{"formula": "Hf(NEtMe)4 adsorbed on hydroxylated monoclinic HfO2(-111), with 2.3 terminal OH, 2.3 bridging OH and 2.3 H2O per nm²", "case": "molecular adsorption, coverage 0.76 nm⁻²", "xc": "r2SCAN+rVV10", "remark": "at best metastable, as a reacted form is lower in r2SCAN+rVV10; a bond of the surface opens", "Q_Bader(adsorbate), net [e]": 0.05, "shift in the local vacuum level above the surface upon adsorption [eV]": -0.27}